DFT results

PBE+D3(BJ) gives ordered NbS0.25Se1.75 in P3m1 an energy of formation of -0.91 eV/atom.